Computed values

ordered Mg₀.₅Zn₀.₅Se (R3̄m, no. 166), +2% strain along [0001], no Poisson relaxation
functional: PBE
average nearest-neighbor distance: 2.724 Å
shortest Se–neighbor distance in the first coordination shell: 2.709 Å
first-shell Se bond distance (max.): 2.771 Å

TaSn4S10 (P-3m1), +1.6% uniaxial strain along [1-100]
functional: rVV10
strain averaged over the two transverse directions: -0.428 %

PdNi₃Si₄ (Pm, no. 6), under biaxial strain of +3% in the (001) plane, other dimensions fixed
functional: PBEsol
DOS near E_F (about ±0.2 eV): 0.272 states/eV per atom
strain-induced change in total energy: 27.03 meV/atom
average in-plane stress (tensile positive): 10.78 GPa

B₂NP (Pmm2, no. 25)
functional: rev-vdW-DF2
mean atomic volume: 12.5 Å³ per atom